DFT results

At the r2SCAN meta-GGA level, an O atom (bonded to 1 In, 2 Ga and 1 Zn; 3.28 Å from the defect) at interstitial H (charge +1; as a hydroxyl; nearest metals Ga at 2.4 Å, Zn at 2.5 Å, Ga at 3.1 Å, Ga at 3.2 Å and Ga at 3.3 Å) in amorphous In-Ga-Zn oxide (In:Ga:Zn = 1:4:1) (remark: not checked against measurements; a learned potential made the glass; includes a lasting rearrangement of the glass; without the cell's charged background, about 0.2 eV higher per unit of positive charge; with the core hole its sign may differ) shows an O 1s BE shift (initial state only) vs. mean O BE of the defect-free film of 0.41 eV and an initial-state oxygen 1s core-electron binding energy minus that of the same atom without the defect of 0.11 eV.
According to r2SCAN meta-GGA, an O atom (neighbours Zn at 2.01 Å (which has 4 O), In at 2.11 Å (5 O), In at 2.11 Å (6 O); 2.48 Å from the defect) at an O vacancy with one H 3.8 Å away (charge -1; as H on metal; the missing O was bonded to 3 In and 1 Zn; the metals nearest to the vacant site are Zn at 1.8 Å, In at 1.8 Å, In at 2.2 Å, Zn at 2.9 Å and In at 3.2 Å) in amorphous ternary oxide containing indium and zinc in a mole ratio of 2 to 1 (remark: not checked against measurements; a learned potential made the glass; it may ionize in a larger cell; metals trap two of the electrons, and in HSE06 such forms are almost never as stable as charge +1; without the cell's charged background, about 0.2 eV higher per unit of positive charge; with the core hole its sign may differ) has an O 1s BE shift (initial state only) vs. mean O BE of the defect-free film of -0.70 eV and an initial-state oxygen 1s core-electron binding energy minus that of the same atom without the defect of -0.73 eV.
According to r2SCAN meta-GGA, an O atom (bonded to 1 In, 1 Ga and 1 Zn; 2.69 Å from the defect) at an O vacancy holding one H (charge -1; as H on metal; the missing O was bonded to 2 In and 1 Zn; nearest metals In at 1.8 Å, In at 1.9 Å, Zn at 2.2 Å, Ga at 2.8 Å and Ga at 3.0 Å) in InGaZnO4 in the amorphous phase (remark: not checked against measurements; a learned potential made the glass; the structure isn't a minimum in HSE06; it may ionize in a larger cell; metals trap two of the electrons, and in HSE06 such forms are almost never as stable as charge +1; without the cell's charged background, about 0.2 eV higher per unit of positive charge; with the core hole its sign may differ) has an O 1s BE shift (initial state only) vs. mean O BE of the defect-free film of 0.23 eV and an initial-state oxygen 1s core-electron binding energy minus that of the same atom without the defect of 0.18 eV.
According to r2SCAN meta-GGA, an O atom (bonded to 1 Ga and 3 Zn; 3.03 Å from the defect) at an O vacancy (charge +2; the missing O was bonded to 2 Ga and 2 Zn; nearest metals Ga at 2.2 Å, Zn at 2.4 Å, Zn at 2.5 Å, Ga at 2.6 Å and Ga at 3.2 Å) in amorphous ternary oxide containing gallium and zinc in a mole ratio of 1 to 1 (remark: not checked against measurements; a learned potential made the glass; without the cell's charged background, about 0.2 eV higher per unit of positive charge; with the core hole its sign may differ) has an O 1s BE shift (initial state only) vs. mean O BE of the defect-free film of 0.47 eV and an initial-state oxygen 1s core-electron binding energy minus that of the same atom without the defect of 0.22 eV.